Relaxed structures from a DFT study of interstitial B at the Si core of the basal 90° Shockley partial in SiC (P63mc)

They can include metastable forms and reference structures, such as a clean host or a free molecule. Learned potentials proposed many of the starting structures, and made any amorphous part.

The defect in the dipole's cell (BC448Si448, charge +3), relaxed in r2SCAN:
897
Lattice="19.5527 -20.1928 -1.5565 17.7566 20.1928 1.5522 0 0 12.3107" pbc="T T T"
Si 8.976 -2.384 -0.185
C 8.892 -5.502 -0.065
C 17.572 -17.967 -0.01
Si 19.373 -17.34 -0.006
C 19.451 -15.449 -0.009
Si 15.943 -14.792 -0.01
Si 21.244 -14.822 -0.011
C 15.969 -12.906 -0.011
C 21.283 -12.919 -0.013
Si 14.208 -12.271 -0.015
Si 19.513 -12.287 -0.012
Si 24.853 -12.312 -0.02
C 14.205 -10.402 -0.016
C 19.522 -10.394 -0.012
C 24.867 -10.395 -0.015
Si 12.431 -9.785 -0.02
Si 17.744 -9.765 -0.013
Si 23.087 -9.756 -0.012
Si 28.436 -9.771 -0.018
C 12.413 -7.915 -0.023
C 17.723 -7.873 -0.011
C 23.083 -7.837 -0.009
C 28.448 -7.834 -0.015
Si 8.885 -7.348 -0.039
Si 14.173 -7.28 -0.014
Si 19.491 -7.242 -0.009
Si 24.865 -7.201 -0.009
Si 30.248 -7.233 -0.011
C 14.132 -5.405 -0.009
C 19.439 -5.349 -0.005
C 24.844 -5.271 -0.006
C 30.282 -5.316 -0.008
Si 10.646 -4.884 -0.02
Si 5.412 -4.809 -0.022
Si 15.875 -4.747 -0.005
Si 21.199 -4.709 -0.004
Si 32.108 -4.717 -0.005
Si 26.633 -4.625 0.008
C 10.654 -3.055 -0.009
C 5.493 -2.924 -0.018
C 15.776 -2.856 0.005
C 21.081 -2.811 0.001
C 32.198 -2.81 -0.002
C 26.622 -2.612 0.02
Si 13.987 -2.253 0.006
Si 3.794 -2.236 0.012
Si 19.252 -2.196 0.004
Si 30.439 -2.16 0.008
Si 24.636 -2.112 0
C 13.784 -0.366 0.031
C 19.028 -0.312 0.017
C 24.186 -0.257 -0.017
C 30.708 -0.263 0
C 35.997 -0.305 0.008
Si 17.219 0.313 0.021
C 4.056 -0.344 0.074
Si 5.935 0.245 0.125
Si 11.988 0.229 0.073
Si 27.209 0.624 0.385
Si 9.404 0.205 1.202
C 8.074 -3.025 1.362
Si 25.014 0.538 1.415
C 8.965 2.096 1.414
C 20.23 -17.979 1.536
C 22.118 -15.464 1.53
C 16.805 -15.432 1.528
Si 23.92 -14.851 1.522
Si 18.588 -14.805 1.528
C 13.325 -12.881 1.525
C 18.623 -12.911 1.527
C 23.953 -12.937 1.521
Si 16.86 -12.277 1.526
Si 22.179 -12.295 1.525
C 11.55 -10.406 1.52
C 16.861 -10.397 1.525
C 22.193 -10.391 1.526
C 27.541 -10.409 1.52
Si 9.774 -9.798 1.516
Si 15.086 -9.772 1.524
Si 20.41 -9.761 1.528
Si 25.762 -9.759 1.524
C 9.766 -7.939 1.506
C 15.065 -7.892 1.524
C 20.395 -7.859 1.53
C 25.766 -7.829 1.528
Si 11.531 -7.32 1.522
Si 16.826 -7.256 1.528
Si 22.17 -7.226 1.531
Si 27.553 -7.2 1.525
C 6.259 -5.453 1.514
C 11.511 -5.462 1.528
C 16.775 -5.37 1.533
C 22.126 -5.325 1.533
C 27.564 -5.262 1.528
Si 8.032 -4.873 1.456
Si 13.243 -4.785 1.53
Si 18.527 -4.726 1.536
Si 23.896 -4.678 1.534
Si 29.396 -4.675 1.534
C 2.892 -2.87 1.543
C 13.168 -2.896 1.543
C 18.414 -2.832 1.545
C 23.792 -2.774 1.532
C 29.465 -2.763 1.54
Si 6.375 -2.356 1.526
Si 11.396 -2.309 1.527
Si 16.605 -2.216 1.548
Si 21.931 -2.176 1.539
Si 33.136 -2.186 1.545
C 33.347 -0.288 1.545
Si 35.167 0.337 1.547
Si 29.964 0.41 1.545
C 19.716 2.223 1.546
C 30.085 2.289 1.546
C 24.918 2.381 1.533
Si 5.182 2.797 1.546
Si 10.749 2.756 1.516
Si 16.145 2.823 1.55
Si 21.448 2.878 1.543
Si 31.87 2.902 1.543
C 5.247 4.699 1.536
C 10.686 4.66 1.531
C 16.065 4.713 1.544
C 21.391 4.755 1.541
C 31.919 4.779 1.541
Si 7.056 5.306 1.509
Si 12.466 5.313 1.54
Si 17.83 5.359 1.543
Si 23.133 5.42 1.542
Si 28.429 5.471 1.536
C 7.077 7.23 1.526
C 12.443 7.225 1.54
C 17.798 7.252 1.541
C 23.117 7.29 1.538
C 28.426 7.324 1.535
Si 10.655 7.848 1.537
Si 16.011 7.869 1.542
Si 21.336 7.896 1.539
Si 26.651 7.927 1.533
C 10.66 9.769 1.541
C 16.009 9.764 1.543
C 21.329 9.769 1.539
C 26.645 9.78 1.529
Si 14.232 10.396 1.544
Si 19.558 10.399 1.541
Si 24.867 10.391 1.534
C 14.256 12.305 1.548
C 19.575 12.288 1.544
C 24.868 12.254 1.532
Si 16.047 12.925 1.548
Si 21.35 12.902 1.54
C 21.393 14.782 1.543
Si 27.677 -2.111 1.573
C 11.154 -0.421 1.593
C 1.344 -0.316 1.555
C 16.387 -0.331 1.57
C 21.67 -0.292 1.554
Si 3.155 0.304 1.57
Si 14.562 0.285 1.59
Si 19.866 0.333 1.554
C 3.351 2.196 1.553
C 14.378 2.178 1.553
Si 26.651 3.037 1.563
C 26.661 4.865 1.552
C 16.102 14.822 1.552
Si 17.9 15.448 1.551
C 18.008 17.346 1.559
Si 16.264 17.99 1.56
C 28.178 -0.231 1.687
C 6.745 -0.52 1.76
C 8.277 -0.525 2.473
Si 8.809 -2.355 2.906
Si 8.884 -7.334 3.041
C 8.88 -5.477 3.018
Si 10.62 -4.828 3.048
C 26.577 -2.703 3.029
Si 24.682 -2.124 3.044
C 24.4 -0.232 3.016
Si 7.94 2.718 2.972
C 7.952 4.642 3.026
C 17.576 -17.964 3.07
Si 19.373 -17.338 3.073
C 19.452 -15.446 3.069
Si 15.959 -14.773 3.067
Si 21.244 -14.82 3.067
C 15.978 -12.894 3.066
C 21.282 -12.918 3.065
Si 14.213 -12.268 3.065
Si 19.513 -12.285 3.067
Si 24.855 -12.314 3.058
C 14.208 -10.401 3.063
C 19.522 -10.394 3.067
C 24.868 -10.397 3.063
Si 12.434 -9.788 3.06
Si 17.744 -9.765 3.066
Si 23.086 -9.758 3.066
Si 28.436 -9.768 3.061
C 12.42 -7.924 3.057
C 17.723 -7.873 3.068
C 23.08 -7.843 3.068
C 28.446 -7.831 3.067
Si 14.175 -7.281 3.062
Si 19.491 -7.242 3.069
Si 24.859 -7.206 3.068
Si 30.242 -7.22 3.075
C 14.135 -5.406 3.065
C 19.441 -5.35 3.073
C 24.836 -5.286 3.068
C 30.269 -5.292 3.085
Si 5.413 -4.814 3.064
Si 15.874 -4.747 3.072
Si 21.202 -4.709 3.075
Si 32.097 -4.704 3.078
Si 26.624 -4.642 3.056
C 5.498 -2.938 3.073
C 10.576 -2.935 3.057
C 15.77 -2.854 3.082
C 21.092 -2.811 3.082
C 32.179 -2.795 3.088
Si 3.789 -2.246 3.082
Si 13.976 -2.247 3.088
Si 19.262 -2.2 3.084
Si 30.41 -2.126 3.094
C 13.694 -0.366 3.143
C 3.971 -0.348 3.114
C 19.056 -0.314 3.094
C 36.009 -0.304 3.086
C 30.738 -0.231 3.094
Si 5.766 0.242 3.148
Si 0.513 0.323 3.099
Si 17.241 0.313 3.098
Si 22.534 0.37 3.058
Si 32.553 0.373 3.093
C 6.066 2.132 3.069
C 11.659 2.12 3.087
C 17.068 2.205 3.087
C 22.352 2.252 3.078
C 32.708 2.258 3.081
C 27.533 2.382 3.101
Si 2.49 2.832 3.095
Si 13.447 2.782 3.091
Si 18.815 2.848 3.083
Si 24.059 2.942 3.093
Si 34.495 2.875 3.081
Si 29.301 3.012 3.078
C 13.374 4.681 3.081
C 18.738 4.732 3.081
C 24.029 4.804 3.084
C 29.299 4.851 3.074
Si 9.757 5.276 3.065
Si 15.152 5.335 3.083
Si 20.491 5.381 3.08
Si 31.077 5.446 3.079
Si 25.771 5.473 3.083
C 9.757 7.207 3.075
C 15.122 7.238 3.081
C 20.462 7.265 3.078
C 25.767 7.324 3.075
Si 7.978 7.858 3.069
Si 13.333 7.855 3.081
Si 18.679 7.882 3.079
Si 23.989 7.918 3.076
Si 29.313 7.931 3.074
C 13.335 9.763 3.083
C 18.674 9.766 3.08
C 23.983 9.777 3.074
Si 11.558 10.407 3.083
Si 16.9 10.398 3.082
Si 22.21 10.398 3.077
C 11.576 12.332 3.089
C 16.923 12.296 3.085
C 22.219 12.274 3.078
Si 13.376 12.938 3.088
Si 18.704 12.918 3.084
Si 23.992 12.874 3.07
C 13.423 14.844 3.094
C 18.758 14.808 3.088
Si 20.545 15.429 3.085
Si 15.236 15.46 3.093
C 15.337 17.362 3.099
Si 18.918 17.979 3.098
Si 11.815 0.22 3.189
Si 27.762 0.58 3.291
Si 8.339 0.214 4.294
C 8.059 -3.005 4.496
C 8.794 2.082 4.504
C 20.227 -17.977 4.613
Si 22.039 -17.357 4.614
C 22.117 -15.462 4.606
C 16.806 -15.432 4.608
Si 18.589 -14.805 4.609
Si 23.919 -14.849 4.598
C 13.325 -12.881 4.604
C 18.623 -12.911 4.607
C 23.953 -12.936 4.597
Si 16.86 -12.277 4.607
Si 22.179 -12.295 4.603
C 11.55 -10.407 4.599
C 16.861 -10.396 4.606
C 22.192 -10.392 4.605
C 27.54 -10.409 4.598
Si 9.774 -9.799 4.592
Si 15.086 -9.772 4.604
Si 20.411 -9.761 4.606
Si 25.762 -9.759 4.602
C 9.767 -7.941 4.58
C 15.064 -7.89 4.603
C 20.397 -7.857 4.608
C 25.764 -7.83 4.606
Si 11.53 -7.318 4.587
Si 16.825 -7.256 4.607
Si 22.173 -7.224 4.608
Si 27.548 -7.193 4.605
C 6.26 -5.459 4.596
C 11.509 -5.457 4.581
C 16.775 -5.371 4.611
C 22.134 -5.32 4.611
C 27.541 -5.25 4.609
Si 8.023 -4.864 4.555
Si 13.249 -4.797 4.604
Si 18.526 -4.728 4.613
Si 23.909 -4.67 4.611
Si 29.348 -4.626 4.611
C 2.895 -2.864 4.623
C 13.182 -2.918 4.615
C 18.413 -2.835 4.618
C 23.831 -2.751 4.614
C 29.341 -2.63 4.615
Si 11.414 -2.363 4.627
Si 6.379 -2.297 4.609
Si 16.607 -2.218 4.62
Si 21.961 -2.176 4.616
Si 33.145 -2.18 4.616
Si 27.39 -2.115 4.613
C 1.358 -0.316 4.649
C 16.399 -0.332 4.628
C 21.751 -0.289 4.618
C 26.845 -0.271 4.614
C 33.371 -0.284 4.62
Si 14.587 0.287 4.643
Si 19.9 0.334 4.623
Si 35.176 0.339 4.623
Si 25.113 0.411 4.615
Si 30.007 0.574 4.625
C 3.365 2.19 4.638
C 14.394 2.18 4.624
C 19.723 2.222 4.621
C 24.963 2.297 4.616
C 30.154 2.411 4.618
Si 10.68 2.684 4.6
Si 5.202 2.783 4.63
Si 16.153 2.826 4.623
Si 21.455 2.873 4.618
Si 26.658 3.018 4.616
Si 31.915 2.953 4.619
C 10.653 4.619 4.611
C 5.254 4.689 4.616
C 16.069 4.715 4.62
C 21.392 4.753 4.617
C 31.944 4.815 4.618
C 26.66 4.856 4.614
Si 7.063 5.293 4.588
Si 12.449 5.293 4.617
Si 17.833 5.36 4.619
Si 23.132 5.425 4.615
Si 28.427 5.472 4.616
C 7.08 7.223 4.604
C 12.435 7.214 4.618
C 17.799 7.253 4.618
C 23.115 7.293 4.614
C 28.426 7.327 4.614
Si 10.652 7.848 4.614
Si 16.012 7.87 4.619
Si 21.335 7.898 4.616
Si 26.651 7.933 4.612
C 10.659 9.769 4.619
C 16.009 9.764 4.62
C 21.329 9.77 4.616
C 26.644 9.783 4.607
Si 14.233 10.398 4.621
Si 19.557 10.399 4.619
Si 24.868 10.395 4.611
C 14.257 12.306 4.625
C 19.574 12.288 4.622
C 24.869 12.26 4.609
Si 16.048 12.926 4.625
Si 21.349 12.902 4.619
C 16.103 14.822 4.629
C 21.392 14.781 4.621
Si 17.902 15.449 4.628
C 18.011 17.348 4.637
Si 16.268 17.992 4.637
C 6.593 -0.401 4.69
Si 3.183 0.3 4.672
C 11.022 -0.534 4.837
C 9.482 -0.554 5.514
Si 27.778 0.582 5.926
Si 8.975 -2.384 5.971
C 19.451 -15.449 6.149
Si 15.943 -14.792 6.145
Si 21.244 -14.822 6.147
C 15.969 -12.906 6.144
C 21.283 -12.919 6.144
Si 14.208 -12.271 6.144
Si 19.513 -12.287 6.145
Si 24.853 -12.312 6.136
C 14.205 -10.402 6.142
C 19.522 -10.394 6.145
C 24.867 -10.396 6.141
Si 12.431 -9.785 6.138
Si 17.744 -9.765 6.145
Si 23.085 -9.758 6.144
Si 28.436 -9.769 6.138
C 12.413 -7.915 6.134
C 17.723 -7.873 6.146
C 23.08 -7.843 6.147
C 28.446 -7.831 6.142
Si 8.885 -7.348 6.117
Si 14.173 -7.28 6.142
Si 19.491 -7.242 6.147
Si 24.859 -7.206 6.145
Si 30.242 -7.22 6.137
C 8.892 -5.502 6.091
C 14.132 -5.405 6.147
C 30.269 -5.292 6.135
Si 10.646 -4.884 6.135
Si 5.412 -4.809 6.134
Si 21.202 -4.708 6.149
Si 32.097 -4.705 6.144
C 10.654 -3.055 6.147
C 5.493 -2.924 6.137
C 21.092 -2.811 6.149
C 32.181 -2.796 6.143
Si 30.412 -2.126 6.138
C 30.748 -0.233 6.147
Si 32.558 0.372 6.15
C 11.686 2.121 6.143
C 27.533 2.384 6.129
Si 7.952 2.723 6.091
Si 24.059 2.942 6.139
C 7.956 4.646 6.126
C 24.029 4.805 6.147
Si 9.757 5.28 6.145
Si 25.771 5.473 6.146
C 25.767 7.324 6.149
Si 7.978 7.858 6.146
C 17.573 -17.967 6.151
Si 19.373 -17.34 6.153
C 19.441 -5.35 6.15
C 24.836 -5.286 6.152
Si 15.875 -4.748 6.15
Si 26.624 -4.641 6.164
C 15.774 -2.858 6.159
C 26.577 -2.703 6.197
Si 13.986 -2.254 6.16
Si 3.794 -2.236 6.168
Si 19.261 -2.2 6.153
Si 24.682 -2.125 6.183
C 13.781 -0.366 6.184
C 4.055 -0.344 6.23
C 19.048 -0.314 6.153
C 36.002 -0.304 6.165
C 24.4 -0.232 6.213
Si 11.986 0.229 6.227
Si 0.502 0.324 6.176
Si 17.228 0.313 6.166
Si 22.534 0.37 6.176
C 6.097 2.142 6.185
C 17.064 2.204 6.163
C 22.353 2.252 6.158
C 32.709 2.257 6.159
Si 13.46 2.794 6.154
Si 18.813 2.847 6.159
Si 34.495 2.875 6.163
Si 29.3 3.013 6.156
C 13.379 4.688 6.156
C 18.737 4.731 6.157
C 29.299 4.853 6.159
Si 15.155 5.338 6.156
Si 20.49 5.381 6.155
Si 31.078 5.446 6.157
C 9.758 7.209 6.152
C 15.123 7.24 6.157
C 20.462 7.265 6.155
Si 13.333 7.855 6.155
Si 18.679 7.882 6.157
Si 23.989 7.918 6.151
Si 29.314 7.931 6.154
C 13.335 9.762 6.158
C 18.674 9.766 6.158
C 23.983 9.777 6.15
Si 11.558 10.406 6.158
Si 16.9 10.398 6.16
Si 22.21 10.398 6.155
C 11.579 12.329 6.162
C 16.923 12.296 6.162
C 22.219 12.273 6.156
Si 13.377 12.939 6.163
Si 18.705 12.919 6.161
Si 23.993 12.871 6.15
C 13.425 14.844 6.167
C 18.759 14.809 6.165
Si 20.545 15.432 6.164
Si 15.237 15.46 6.168
C 15.342 17.361 6.173
Si 18.921 17.98 6.179
Si 5.934 0.245 6.28
Si 9.404 0.205 7.358
C 8.073 -3.026 7.518
C 28.179 -0.23 7.539
Si 8.032 -4.873 7.611
C 8.965 2.096 7.569
C 20.229 -17.98 7.694
C 22.118 -15.465 7.687
C 16.797 -15.44 7.685
Si 23.92 -14.851 7.678
Si 18.583 -14.809 7.686
C 13.321 -12.894 7.681
C 18.62 -12.914 7.683
C 23.953 -12.937 7.677
Si 16.856 -12.283 7.683
Si 22.179 -12.295 7.682
C 11.55 -10.41 7.677
C 16.86 -10.401 7.683
C 22.193 -10.391 7.683
C 27.541 -10.409 7.676
Si 9.774 -9.801 7.672
Si 15.086 -9.774 7.681
Si 20.41 -9.762 7.684
Si 25.762 -9.759 7.68
C 9.767 -7.941 7.663
C 15.065 -7.893 7.68
C 20.396 -7.859 7.686
C 25.767 -7.829 7.684
Si 11.531 -7.321 7.678
Si 16.826 -7.256 7.684
Si 22.17 -7.226 7.685
Si 27.553 -7.2 7.686
C 6.259 -5.454 7.67
C 11.511 -5.463 7.684
C 16.775 -5.371 7.688
C 22.126 -5.325 7.689
C 27.564 -5.261 7.69
Si 13.243 -4.785 7.685
Si 18.527 -4.726 7.689
Si 23.896 -4.678 7.688
Si 29.396 -4.675 7.687
C 2.892 -2.87 7.698
C 13.168 -2.896 7.698
C 18.413 -2.832 7.693
C 23.792 -2.774 7.696
C 29.465 -2.763 7.688
Si 6.375 -2.356 7.682
Si 11.395 -2.309 7.682
Si 16.605 -2.216 7.699
Si 21.931 -2.176 7.692
Si 33.137 -2.186 7.689
Si 27.677 -2.109 7.653
C 11.153 -0.421 7.749
C 1.344 -0.316 7.712
C 16.387 -0.331 7.714
C 21.67 -0.292 7.681
C 33.349 -0.288 7.7
Si 3.155 0.304 7.727
Si 14.562 0.285 7.739
Si 19.866 0.333 7.689
Si 35.168 0.337 7.704
Si 29.964 0.409 7.69
C 3.351 2.195 7.71
C 14.378 2.178 7.706
C 19.716 2.223 7.696
C 30.086 2.289 7.688
C 24.918 2.381 7.698
Si 5.182 2.797 7.701
Si 10.749 2.756 7.671
Si 16.145 2.823 7.701
Si 21.448 2.878 7.693
Si 31.87 2.902 7.695
Si 26.651 3.038 7.666
C 5.247 4.699 7.692
C 10.686 4.659 7.686
C 16.065 4.713 7.697
C 21.391 4.755 7.693
C 31.919 4.778 7.695
C 26.66 4.865 7.678
Si 7.056 5.306 7.664
Si 12.466 5.313 7.695
Si 17.83 5.359 7.696
Si 23.133 5.42 7.688
Si 28.429 5.471 7.696
C 7.077 7.23 7.681
C 12.443 7.225 7.695
C 17.797 7.252 7.696
C 23.117 7.29 7.69
C 28.426 7.325 7.694
Si 10.654 7.848 7.692
Si 16.011 7.869 7.697
Si 21.336 7.896 7.693
Si 26.651 7.927 7.69
C 10.659 9.769 7.695
C 16.009 9.764 7.698
C 21.33 9.769 7.694
C 26.645 9.78 7.686
Si 14.232 10.396 7.698
Si 19.558 10.399 7.697
Si 24.867 10.391 7.689
C 14.257 12.305 7.7
C 19.575 12.288 7.699
C 24.868 12.254 7.687
Si 16.047 12.925 7.701
Si 21.35 12.902 7.696
C 16.103 14.821 7.705
C 21.393 14.782 7.698
Si 17.901 15.449 7.706
C 18.009 17.346 7.713
Si 16.266 17.992 7.713
Si 25.01 0.538 7.812
C 6.745 -0.521 7.915
C 8.277 -0.525 8.628
Si 27.204 0.628 8.831
Si 8.809 -2.355 9.061
Si 7.941 2.718 9.128
C 17.566 -17.969 9.225
Si 19.367 -17.341 9.228
C 19.448 -15.45 9.224
Si 15.939 -14.796 9.223
Si 21.241 -14.822 9.223
C 15.967 -12.911 9.222
C 21.281 -12.919 9.221
Si 14.207 -12.277 9.22
Si 19.511 -12.288 9.222
Si 24.856 -12.314 9.213
C 14.206 -10.408 9.219
C 19.521 -10.395 9.222
C 24.869 -10.397 9.219
Si 12.434 -9.791 9.215
Si 17.743 -9.767 9.222
Si 23.087 -9.756 9.221
Si 28.436 -9.771 9.217
C 12.42 -7.926 9.212
C 17.723 -7.874 9.223
C 23.083 -7.838 9.224
C 28.448 -7.833 9.224
Si 8.884 -7.335 9.197
Si 14.175 -7.281 9.217
Si 19.49 -7.242 9.225
Si 24.865 -7.201 9.222
Si 30.248 -7.233 9.223
C 8.88 -5.478 9.174
C 14.135 -5.406 9.22
C 19.439 -5.35 9.228
C 24.845 -5.271 9.226
C 30.282 -5.316 9.227
Si 5.413 -4.815 9.219
Si 10.62 -4.829 9.204
Si 15.874 -4.745 9.227
Si 21.199 -4.709 9.228
Si 32.108 -4.717 9.227
Si 26.634 -4.624 9.212
C 5.498 -2.938 9.229
C 10.576 -2.936 9.212
C 15.771 -2.852 9.236
C 21.081 -2.811 9.23
C 32.198 -2.81 9.232
C 26.623 -2.609 9.207
Si 3.789 -2.246 9.238
Si 13.977 -2.247 9.242
Si 19.253 -2.196 9.233
Si 30.438 -2.16 9.223
Si 24.636 -2.111 9.228
C 19.035 -0.311 9.23
C 24.185 -0.256 9.247
C 30.704 -0.263 9.238
C 36.005 -0.306 9.244
Si 17.231 0.314 9.242
Si 22.419 0.36 9.237
Si 32.533 0.359 9.238
C 6.067 2.132 9.224
C 11.659 2.12 9.242
C 17.063 2.206 9.238
C 32.686 2.243 9.238
C 22.33 2.253 9.236
C 27.501 2.391 9.194
Si 13.447 2.782 9.246
Si 18.81 2.849 9.235
Si 34.481 2.868 9.239
Si 24.034 2.962 9.236
Si 29.264 2.958 9.22
C 7.953 4.642 9.182
C 13.375 4.681 9.236
C 18.737 4.733 9.234
C 24.021 4.813 9.236
C 29.29 4.815 9.23
Si 9.757 5.276 9.22
Si 15.152 5.335 9.237
Si 20.489 5.383 9.232
Si 31.063 5.427 9.233
Si 25.775 5.455 9.232
C 9.758 7.207 9.23
C 15.122 7.238 9.236
C 20.462 7.266 9.232
C 25.769 7.311 9.23
Si 7.978 7.858 9.224
Si 13.333 7.855 9.236
Si 18.679 7.882 9.234
Si 23.99 7.913 9.23
Si 29.312 7.925 9.233
C 13.335 9.763 9.237
C 18.673 9.766 9.235
C 23.985 9.773 9.229
Si 11.558 10.407 9.233
Si 16.9 10.398 9.237
Si 22.211 10.396 9.232
C 11.576 12.332 9.234
C 16.923 12.296 9.24
C 22.219 12.273 9.234
Si 13.376 12.938 9.238
Si 18.704 12.918 9.239
Si 23.992 12.873 9.226
C 13.423 14.843 9.24
C 18.758 14.808 9.243
Si 20.545 15.429 9.24
Si 15.236 15.46 9.243
C 15.338 17.362 9.248
C 13.696 -0.365 9.297
C 3.971 -0.348 9.269
Si 5.767 0.242 9.304
Si 11.816 0.22 9.344
Si 0.511 0.321 9.257
Si 2.489 2.832 9.252
Si 18.918 17.979 9.253
Si 8.339 0.214 10.45
Si 9.775 -9.802 10.746
C 9.768 -7.943 10.735
Si 11.53 -7.319 10.741
C 11.509 -5.457 10.736
Si 8.023 -4.864 10.71
C 8.059 -3.005 10.651
C 8.794 2.082 10.659
Si 7.063 5.292 10.743
C 20.225 -17.979 10.766
Si 22.038 -17.358 10.768
C 22.116 -15.463 10.76
C 16.797 -15.44 10.762
Si 18.583 -14.809 10.762
Si 23.919 -14.849 10.753
C 13.321 -12.894 10.759
C 18.62 -12.914 10.761
C 23.953 -12.936 10.752
Si 16.855 -12.283 10.76
Si 22.179 -12.295 10.758
C 11.55 -10.411 10.752
C 16.859 -10.401 10.76
C 22.193 -10.39 10.76
C 27.54 -10.41 10.753
Si 15.086 -9.773 10.757
Si 20.411 -9.761 10.761
Si 25.763 -9.759 10.757
C 15.064 -7.891 10.758
C 20.397 -7.858 10.763
C 25.767 -7.825 10.761
Si 16.825 -7.255 10.761
Si 22.172 -7.224 10.763
Si 27.55 -7.195 10.761
C 6.26 -5.46 10.751
C 16.774 -5.37 10.766
C 22.13 -5.322 10.766
C 27.555 -5.233 10.765
Si 13.249 -4.796 10.759
Si 18.525 -4.726 10.768
Si 23.902 -4.674 10.766
Si 29.394 -4.684 10.766
C 2.894 -2.864 10.779
C 13.183 -2.917 10.77
C 18.412 -2.831 10.773
C 23.801 -2.77 10.769
C 29.453 -2.745 10.77
Si 11.415 -2.363 10.782
Si 6.379 -2.297 10.765
Si 16.606 -2.215 10.776
Si 21.921 -2.172 10.771
Si 27.62 -2.23 10.771
Si 33.145 -2.19 10.772
C 6.594 -0.401 10.845
C 1.357 -0.317 10.804
C 16.399 -0.33 10.783
C 21.622 -0.292 10.774
C 33.348 -0.292 10.775
C 28.169 -0.181 10.785
B 26.775 -0.104 10.76
Si 3.182 0.299 10.827
Si 14.587 0.288 10.798
Si 19.838 0.332 10.779
Si 35.162 0.334 10.779
Si 29.958 0.429 10.775
Si 24.888 0.468 10.77
C 3.366 2.19 10.793
C 14.393 2.181 10.78
C 19.704 2.224 10.777
C 24.92 2.326 10.771
C 30.062 2.289 10.773
Si 10.68 2.683 10.755
Si 5.202 2.782 10.785
Si 16.152 2.826 10.778
Si 21.436 2.88 10.774
Si 31.858 2.898 10.774
Si 26.649 2.976 10.77
C 10.653 4.619 10.766
C 5.254 4.688 10.772
C 16.069 4.714 10.775
C 21.386 4.758 10.772
C 26.658 4.824 10.77
C 31.913 4.773 10.773
Si 12.45 5.293 10.772
Si 17.833 5.36 10.774
Si 23.126 5.43 10.771
Si 28.425 5.447 10.771
C 7.08 7.222 10.759
C 12.436 7.214 10.773
C 17.799 7.253 10.773
C 23.113 7.295 10.769
C 28.424 7.309 10.769
Si 10.653 7.848 10.769
Si 16.012 7.869 10.774
Si 21.334 7.898 10.771
Si 26.652 7.921 10.767
C 10.66 9.77 10.772
C 16.009 9.764 10.775
C 21.328 9.77 10.771
C 26.645 9.775 10.763
Si 14.233 10.397 10.775
Si 19.557 10.4 10.774
Si 24.869 10.391 10.766
C 14.257 12.306 10.777
C 19.574 12.288 10.777
C 24.869 12.257 10.764
Si 16.047 12.925 10.779
Si 21.349 12.901 10.774
C 16.102 14.822 10.782
C 21.392 14.78 10.777
Si 17.901 15.449 10.783
C 18.009 17.348 10.791
Si 16.265 17.99 10.79
C 11.024 -0.533 10.992
C 9.483 -0.553 11.669
Si 7.952 2.723 12.247
Si 0.499 0.323 12.33
Si 22.421 0.359 12.309
Si 32.534 0.358 12.314
C 6.098 2.142 12.34
C 11.686 2.121 12.299
C 17.059 2.205 12.322
C 32.686 2.243 12.312
C 22.331 2.253 12.31
C 27.501 2.391 12.345
Si 13.46 2.794 12.31
Si 18.808 2.848 12.318
Si 34.481 2.867 12.315
Si 24.035 2.962 12.307
Si 29.264 2.959 12.324
C 7.956 4.646 12.281
C 13.38 4.687 12.312
C 18.736 4.732 12.315
C 24.021 4.813 12.305
C 29.29 4.816 12.313
Si 9.758 5.28 12.3
Si 15.156 5.338 12.312
Si 20.489 5.382 12.313
Si 31.063 5.427 12.313
Si 25.775 5.454 12.308
C 9.759 7.209 12.307
C 15.124 7.239 12.313
C 20.462 7.266 12.311
C 25.769 7.311 12.306
Si 7.978 7.857 12.301
Si 13.334 7.854 12.311
Si 18.679 7.882 12.313
Si 23.99 7.913 12.308
Si 29.312 7.924 12.306
C 13.337 9.761 12.313
C 18.673 9.766 12.313
C 23.985 9.773 12.306
Si 11.56 10.402 12.313
Si 16.899 10.398 12.315
Si 22.211 10.396 12.31
C 11.581 12.322 12.317
C 16.922 12.297 12.318
C 22.219 12.272 12.311
Si 13.379 12.934 12.318
Si 18.704 12.919 12.317
Si 23.993 12.87 12.305
C 13.428 14.838 12.322
C 18.758 14.809 12.321
Si 20.545 15.432 12.319
Si 15.239 15.458 12.323
C 15.343 17.359 12.328
Si 18.919 17.98 12.334
